First-principles data

[r2SCAN with spin–orbit coupling] AuPd9Mn2 (P4/mmm): magnetocrystalline anisotropy constant = -0.33 MJ/m³, MAE = -0.19 meV per magnetic atom
[r²SCAN] V4C3 (Cmmm): interband contribution to ε2 at 0.5 eV = 63, interband contribution to ε2 at 0.75 eV = 47, interband contribution to ε2 at 1 eV = 31, interband contribution to ε2 at 1.25 eV = 29, interband contribution to ε2 at 1.5 eV = 29, interband contribution to ε2 at 2 eV = 25
[r²SCAN] C54 TiGe2: free-carrier plasma frequency = 5.02 eV, square root of the mean-square Fermi velocity = 6.88 ×10⁵ m/s, product of electrical resistivity ρ and carrier mean free path λ = 14.3 ×10⁻¹⁶ Ω m², smallest principal plasma frequency = 4.91 eV, maximum plasma energy ħω_p = 5.17 eV, ρ × λ (best axis) = 12.7 ×10⁻¹⁶ Ω m²
[r²SCAN] Al4GaRh (I41/amd): rhodium 4d occupation number per atom = 8.6, Rh 4d-band center vs. EF (occupied states) = -3.17 eV, gallium 4s occupation number per atom = 1.0, Ga 4s-band center vs. EF (occupied states) = -6.99 eV, gallium 4p occupation number per atom = 2.6, Ga 4p-band center vs. EF (occupied states) = -3.51 eV
[r2SCAN+rVV10 shifted to the HSE06 gap] GeSe2 (Ibam): refractive index along the a axis at 589 nm = 2.54, refractive index at 589 nm for light polarized along b = 2.54, refractive index along the c axis at 589 nm = 2.89; vs expt.: GeSe2 (phase not stated): refractive index = 3.32 (at 589 nm, greatest principal value)
[r²SCAN] La2RhGa3 (Cm): average Bader volume of La = 23.4 Å³, average Bader volume of Rh = 24.1 Å³, average Bader volume of Ga = 21.3 Å³
[r²SCAN] ordered Ba0.625Sr0.125Ca0.25 (Pmc21): Bader partial charge averaged over Ba sites = 0.26 e, Bader partial charge averaged over Sr sites = -0.06 e, Bader partial charge averaged over Ca sites = -0.62 e
[r²SCAN] Pt8W2V (C2/m): maximum spin moment within an atomic sphere = 1.49 μB
[r²SCAN] Zn3OF4 (Cc): electron mass in a direction 11° away from the perpendicular to the b–c plane = 0.37 m_0, electron effective mass me* along the b direction = 0.38 m_0, electron m* at 11° relative to the c axis = 0.42 m_0
[r²SCAN] GaBiSrO4 (Cmcm): E_f = -2.05 eV atom⁻¹
[r²SCAN] IrHf3Si3 (C2/m): g(EF) = 0.42 per eV per atom
[r²SCAN] Sc2Zn3Ga2 (C2/m): atomic volume = 17.0 Å³ per atom
[r²SCAN] Ni3LaSi2 (P63/mmc) (remark: metallic, and in good metals electrons carry most of the heat): ratio of bulk modulus to shear modulus = 3.04, vl = 5.39 km/s, shear wave velocity = 2.58 km/s, Debye sound velocity vD = 2.90 km/s, characteristic Debye temperature Θ = 347 K, glass limit of κ_lat = 0.95 W/(m K)
[r²SCAN] SnPdCu2Se4 (I-42m): wavelength of the dip in R(λ) = 520 nm, reflectance at the dip = 18 %
[r²SCAN] Mg3HfAu4 (P4/mmm): Mg–Au nearest-neighbor distance = 2.82 Å, Hf–Au nearest-neighbor distance = 2.92 Å
[r2SCAN+rVV10] Cs2HfCl4F2 (C2/m): average Bader volume of Cs = 36.7 Å³, average Bader volume of Hf = 10.8 Å³, average Bader volume of Cl = 32.9 Å³, average Bader volume of F = 18.2 Å³
[r2SCAN shifted to the HSE06 gap] Ca3N2 (C2/m): refractive index along the c axis at 589 nm = 2.47, refractive index at 589 nm for light polarized along b = 2.48, RI (589 nm, ⊥ bc plane) = 2.56
[r²SCAN] MoRu2Si (P4/mmm): free-carrier plasma frequency = 6.27 eV, square root of the mean-square Fermi velocity = 6.26 ×10⁵ m/s, product of electrical resistivity ρ and carrier mean free path λ = 8.42 ×10⁻¹⁶ Ω m², smallest principal plasma frequency = 4.05 eV, maximum plasma energy ħω_p = 7.13 eV, ρ × λ (best axis) = 6.58 ×10⁻¹⁶ Ω m²
[r²SCAN] LiAmC2N4 (P21/m): convex hull distance ΔE_hull = 14 meV atom⁻¹, cohesive energy (E_coh) = 5.46 eV atom⁻¹, ρ_calc = 5.67 g cm⁻³, formation energy E_f calculated with spin–orbit coupling (SOC) = -0.698 eV atom⁻¹
[r²SCAN] B2 OsTi (Pm-3m): Bader partial charge averaged over Ti sites = 1.53 e, Bader partial charge averaged over Os sites = -1.53 e
[r2SCAN+rVV10] NpMgCl6 (R-3): convex hull distance ΔE_hull = 16 meV atom⁻¹, cohesive energy (E_coh) = 4.01 eV atom⁻¹, ρ_calc = 3.88 g cm⁻³, formation energy E_f calculated with spin–orbit coupling (SOC) = -2.183 eV atom⁻¹
[r²SCAN] SnNi6Sc12 (Im-3): number of electrons per f.u. not assigned to any atom = 0.93
[r²SCAN] Na2(H6TeO6)(SO4) (Cc): E_f = -1.36 eV atom⁻¹
[r2SCAN+rVV10] NiGa2Se4 (P-3m1): abs(CQ) for Ga = 24.6 MHz, Ga NQR frequency ν_NQR (highest line) = 12.3 MHz